* amorphous ternary oxide containing indium and zinc in a mole ratio of 1 to 1, Zn atom (bonded to 5 O; 2.11 Å from the defect) at an O vacancy (charge +2; the missing O was bonded to 3 In and 1 Zn; nearest metals Zn at 2.1 Å, In at 2.2 Å, In at 2.5 Å, In at 2.7 Å and Zn at 3.4 Å): LAK on r²SCAN geometries (remark: such values missed their lab check; a learned potential made the glass) quadrupole coupling C_Q of ⁶⁷Zn -21.6 MHz
* gaseous PH2(OH), name: hydroxyphosphine: ωB97M-V without VV10//ωB97X-D3(BJ) dipole moment 0.78 D
* cubic diindium trioxide, Se_O, optimal growth conditions for doping, Se at 0 eV and O at -1.94 eV on a chemical-potential scale where the pure elements are 0: r²SCAN with HSE06 band edges (remark: not checked against measurements) formation energy with Fermi level at valence band top (charge +2) -0.85 eV, formation energy with Fermi level at valence band top (charge +1) 0.96 eV, formation energy with Fermi level at valence band top (charge 0) 2.46 eV, formation energy with Fermi level in mid gap 1.76 eV
* amorphous InGaZnO4 of low density (5.53 g/cm³), O atom (neighbours Ga at 1.82 Å (which has 3 O), Ga at 1.88 Å (3 O), Zn at 2.01 Å (4 O); 2.4 Å from the defect) at an O vacancy holding one H (charge 0; as H on metal; the missing O was bonded to 1 In and 2 Ga; nearest metals Ga at 1.6 Å, In at 2.1 Å, Ga at 2.4 Å, In at 3.5 Å and Zn at 3.5 Å): DFT-r2SCAN (remark: not checked against measurements; a learned potential made the glass; this form is never the stable one in HSE06) isotropic ¹⁷O hyperfine coupling -42.4 MHz, principal ¹⁷O hyperfine value (smallest in size) -30.8 MHz, principal ¹⁷O hyperfine value (middle in size) -31.3 MHz, principal ¹⁷O hyperfine value (largest in size) -65.1 MHz
* gas-phase reaction CH3CH(CH3)CH2CH(CH3)CH3 → CH3CH(CH2)CH3 + CH3CHCH3: optB88-vdW//PBE0-D3(BJ) reaction enthalpy at 298 K 339.3 kJ/mol
* HfO2 on GaN(0001), Ga atom (bonded to 4 N at 1.94 to 1.95 Å; 6.1 Å into the GaN from the interface at the Ga face (0001) of GaN) in a stack: DFT-HSE06 (remark: one small model of the interface) intrinsic-atomic-orbital (IAO) charge of Ga (ground state) 0.86 e
* amorphous Al2O3 film on SnO(001), O atom (bonded to 3 Al at 1.79 to 1.99 Å; 1.6 Å into the amorphous Al2O3 from the interface) in a stack: PBEsol ΔSCF on HSE06+D3(BJ) geometries (remark: atoms' shifts narrowly missed their lab check; one small model of the interface; includes this model's interface dipole) core-level O 1s binding-energy shift (relative to the mean line inside the SnO) 1.00 eV, initial-state part of the O 1s shift (relative to the mean line inside the SnO) -0.61 eV, final-state (screening) part of the O 1s shift (relative to the mean line inside the SnO) 1.61 eV
* substitutional O on the Te site in freestanding GaTe monolayer: rev-vdW-DF2 (remark: not checked against measurements) formation energy when neutral (from O2 gas and solid Te) -1.57 eV